{"compound": "La2Pd4InP3", "space_group": "P-4m2", "method": "r2SCAN", "magnitude of e²qQ/h at the In site [MHz]": 295, "highest nuclear quadrupole resonance frequency of indium [MHz]": 49.2}
{"compound": "monoclinic Cu2V2O7", "space_group": "#15", "method": "r2SCAN", "m*_DOS (electrons) [m0]": 3.6, "effective density of states in the conduction band at 300 K [cm^-3]": 1.7e+20, "splitting between the lowest CB and the next like-spin CB [eV]": 0.18, "effective mass (holes) [m0]": 1.7, "m_dh* [m0]": 2.2, "N_v at 300 K [cm^-3]": 8e+19}
{"compound": "Sr3CaTa2O9", "space_group": "P21/c", "method": "r2SCAN", "volume per atom [Å³/atom]": 13.7}
{"compound": "monoclinic Sn5As4Se", "space_group": "#12", "method": "r2SCAN", "ΔH_f [eV atom⁻¹]": -0.10}
{"compound": "monoclinic C14H10Br2CuN4", "space_group": "#14", "method": "r²SCAN+rVV10", "stiffness matrix element C44 [GPa]": 8.3, "stiffness matrix element C55 [GPa]": 5.5, "stiffness matrix element C66 [GPa]": 11.6, "stiffness matrix element C15 [GPa]": 1.3, "stiffness matrix element C25 [GPa]": -1.8, "stiffness matrix element C35 [GPa]": -2.3}
{"compound": "tetragonal CrF3", "space_group": "#127", "method": "r²SCAN+U", "maximum integrated spin magnetization within an atomic sphere [Bohr magnetons]": 2.39, "ΔE (lowest non-altermagnetic order minus lowest altermagnetic order) [meV per magnetic atom]": -19, "lab value": "CrF3 (R-3c): ordered moment = 3 μB (for Cr, 4.2 K)"}
{"compound": "monoclinic SrHgRe2O8", "space_group": "#12", "method": "r²SCAN+rVV10", "average QTAIM atomic volume of Sr [Å^3]": 17.3, "average QTAIM atomic volume of Hg [Å^3]": 38.8, "average QTAIM atomic volume of Re [Å^3]": 12.4, "average QTAIM atomic volume of O [Å^3]": 20.0}
{"compound": "cubic LiIrAl2", "space_group": "#225", "method": "r2SCAN", "average QTAIM charge of Li [e]": 0.84, "average QTAIM charge of Ir [e]": -4.51, "average QTAIM charge of Al [e]": 1.84}
{"compound": "orthorhombic NbV2As3", "space_group": "#26", "method": "r2SCAN", "first-neighbor distance r(V–As) [Å]": 2.42, "first-neighbor distance r(Nb–As) [Å]": 2.63}
{"compound": "orthorhombic V12Ga3Sn", "space_group": "#47", "method": "r2SCAN", "net spin moment [Bohr magnetons per atom]": 0.00}
{"compound": "monoclinic FeRuO4", "space_group": "#14", "method": "HSE06", "calculated smallest direct band-gap energy E_g,dir [eV]": 1.51}
{"compound": "orthorhombic ScInTe3", "space_group": "#36", "method": "r²SCAN+rVV10", "m_e* along c [m0]": 0.22, "m_e*[100] [m0]": 0.85}
{"compound": "Y2BiH3", "space_group": "C2/m", "method": "r2SCAN", "energy above the hull (EAH) [meV atom⁻¹]": 28, "cohesive energy per atom [eV atom⁻¹]": 3.75, "D_calc [g/cc]": 6.71, "E_form (SOC) [eV atom⁻¹]": -0.814}
{"compound": "Li2SrNpF8", "space_group": "C2", "method": "r²SCAN+U", "Np magnetic moment [Bohr magnetons]": 2.62}
{"compound": "Sr2SnSe4", "space_group": "P21/c", "method": "r²SCAN+rVV10", "effective electron mass at 7° to the [101] direction [m0]": 0.23, "electron effective mass along b [m0]": 0.31, "effective electron mass at 16° to the [10−1] direction [m0]": 0.59}
{"compound": "tetragonal Ca3Ga2O6", "space_group": "#139", "method": "r2SCAN", "Ga 4s orbital occupancy per atom": 0.5, "occupied Ga 4s band centre relative to the VBM [eV]": -6.35, "Ga 4p orbital occupancy per atom": 0.8, "occupied Ga 4p band centre relative to the VBM [eV]": -3.92, "O 2p orbital occupancy per atom": 5.2, "occupied O 2p band centre relative to the VBM [eV]": -2.33}
{"compound": "orthorhombic Ti6FeCo", "space_group": "#38", "method": "r2SCAN", "plasma frequency ω_p [eV]": 1.97, "v_F,rms [×10⁵ m/s]": 1.57, "ρ_0λ product [×10⁻¹⁶ Ω m²]": 22.0, "minimum plasma frequency [eV]": 0.99, "largest principal plasma frequency [eV]": 2.99, "ρ × λ (best axis) [×10⁻¹⁶ Ω m²]": 10.6}
{"compound": "monoclinic Sr4Au2In5", "space_group": "#10", "method": "r2SCAN", "volume-normalized absorption cross section of a small nanosphere in water (400–700 nm) [μm²/μm³]": 30, "volume-normalized absorption cross section of a small nanosphere in water (700–1350 nm) [μm²/μm³]": 4.5}
{"compound": "trigonal YZn2P2", "space_group": "#164", "method": "r2SCAN", "K_0 [GPa]": 90}
{"compound": "tetragonal PrScSi", "space_group": "#139", "method": "r2SCAN", "site-projected moment m(Pr), neglecting 4f moments [Bohr magnetons]": 0.25, "site-projected moment m(Sc), neglecting 4f moments [Bohr magnetons]": 0.23, "site-projected moment m(Si), neglecting 4f moments [Bohr magnetons]": -0.05}
{"compound": "hexagonal Ca3IrAl3Si2", "space_group": "#189", "method": "r2SCAN", "density of states at the Fermi level [per eV per atom]": 0.70}
{"compound": "monoclinic C7H5BF2O3", "space_group": "#14", "method": "r²SCAN+rVV10", "effective hole mass along a direction 3° from the a axis [m0]": 1.5, "m* of holes at 3° from the normal to (001) [m0]": 9.3, "effective hole mass parallel to b [m0]": 11}
{"compound": "rhombohedral ordered K0.5Na0.5InBr3", "space_group": "#146", "method": "r²SCAN+rVV10", "magnitude of e²qQ/h at the Na site [MHz]": 0.260, "highest nuclear quadrupole resonance frequency of sodium [MHz]": 0.130}
{"compound": "hexagonal LaCu2Zn3", "space_group": "#191", "method": "r2SCAN", "plasma frequency ω_p [eV]": 5.09, "v_F,rms [×10⁵ m/s]": 6.03, "ρ_0λ product [×10⁻¹⁶ Ω m²]": 12.1, "minimum plasma frequency [eV]": 4.89, "largest principal plasma frequency [eV]": 5.46, "ρ × λ (best axis) [×10⁻¹⁶ Ω m²]": 11.3}